With DFT-r2SCAN, we obtain for AgCuHgSiS4 (I-4) an electron mass m* in the basal (ab) plane of 0.17 m_0 and an electron effective mass along [001] of 0.27 m_0.
With r2SCAN+rVV10 shifted to the HSE06 gap, we obtain for NaSbBr4 (C2/c) a photon energy at which the direct absorption coefficient reaches 1 μm⁻¹ of 3.43 eV, a theoretical optical absorption onset relative to E_g of 0.01 eV, a photon energy at which the direct absorption coefficient reaches 10 μm⁻¹ of 3.72 eV, an α at 589 nm (direct transitions only) of 0.00 per μm and an ideal solar cell efficiency for a 0.5 μm thick absorber with direct absorption only of 1.5 %.
Calculations on As2O2Cl6 (P21/c) with r2SCAN+rVV10 yield a Pugh's ratio B/G of 1.52, a speed of sound (longitudinal) of 2.74 km s⁻¹, a sound velocity v_T (shear mode) of 1.62 km s⁻¹, an average sound velocity of 1.79 km s⁻¹, a characteristic Debye temperature Θ of 188 K and a glass limit of κ_lat of 0.41 W m-1 K-1.
With DFT-r2SCAN, we obtain for Mn12Dy (I-4m2) a mean interband ε″ (800–2500 nm) of 34.